DFT results

GaRh2Hf in P4/mmm, neutral Hf vacancy, 32-atom cell by HSE12s => density of states N(E) averaged over approximately EF ± 0.4 eV 0.251 states/eV per atom
ScYB4 in P6/mmm, neutral Y antisite on the Sc site, 24-atom cell by r²SCAN => density of states N(E) averaged over approximately EF ± 0.4 eV 0.286 states/eV per atom